Simulation summary

Sc3InN4 (Cmmm), point defect C_{N} (site 3 of 4), 1 out of 16; DFT-HSE06; theoretical HOMO-LUMO energy gap ΔE_HL: 0.000 eV